Calculated properties

| Compound | Symmetry | Case | Method | Remark | Result |
|---|---|---|---|---|---|
| alpha-aluminum(III) oxide | R-3c | Ca_Al-Hf_Al, charge -1, spin 1/2, about C3 symmetry, nucleus: Ca with 6 O at 2.09 to 2.29 Å, part of the defect, 2.83 Å from the atom with the most spin | HSE06 hybrid DFT | - | ⁴³Ca quadrupolar coupling constant CQ -4.04 MHz; η 0.00; Voronoi spin population of the atom 0.060 electrons; PAW-sphere s spin population of the atom 0.003 electrons; d contribution to the site's PAW-sphere spin magnetisation 0.047 electrons |
| m-zirconium(IV) oxide | - | Ca_Zr-V_O, charge +1, spin 1/2, on the O site with 3 Zr at a mean 2.09 Å, about C1 symmetry, nucleus: Ca with 6 O at 2.21 to 2.33 Å, part of the defect, 2.27 Å from the atom with the most spin | DD-PBE0 on HSE06 geometries | this charge is never the stable one | ⁴³Ca quadrupolar coupling constant CQ -5.88 MHz; Voronoi spin population of the atom 0.000 electrons |
| m-hafnium(IV) oxide | - | Ca_Hf-Cu_i, charge 0, spin 1/2, about C1 symmetry, nucleus: Ca with 7 O at 2.19 to 2.40 Å and 1 Cu at 2.52 Å, part of the defect, 2.52 Å from the atom with the most spin | HSE06 hybrid DFT | - | ⁴³Ca quadrupolar coupling constant CQ 1.25 MHz; η 0.41; Voronoi spin population of the atom -0.003 electrons; PAW-sphere s spin population of the atom -0.001 electrons; d contribution to the site's PAW-sphere spin magnetisation -0.002 electrons |
| wurtzite GaN | P63mc | As on N's site next to Ca on Ga's site, charge 0, spin 1/2, about C3v symmetry, nucleus: Ca with 4 N at 2.19 to 2.50 Å and 1 As at 2.63 Å, part of the defect, 2.63 Å from the atom with the most spin | r2SCAN on HSE06 geometries | - | ⁴³Ca quadrupolar coupling constant CQ -6.41 MHz; Voronoi spin population of the atom 0.087 electrons |
| monoclinic gallium sesquioxide | - | Ca_Ga-In_Ga, charge +1, spin 1, on the Ga site with 6 O at a mean 2.00 Å and the Ga site with 6 O at a mean 2.00 Å, about C1 symmetry, nucleus: Ca with 6 O at 2.13 to 2.32 Å, part of the defect, 2.32 Å from the atom with the most spin | r2SCAN on HSE06 geometries | - | ⁴³Ca quadrupolar coupling constant CQ 4.12 MHz; Voronoi spin population of the atom -0.006 electrons |
| w-aluminium nitride | - | Ca_Al-Ca_Al, charge 0, spin 1, about C1 symmetry, nucleus: Ca with 4 N at 2.18 to 2.25 Å, part of the defect, 2.21 Å from the atom with the most spin | r2SCAN on HSE06 geometries | - | ⁴³Ca quadrupolar coupling constant CQ -3.14 MHz; Voronoi spin population of the atom 0.046 electrons |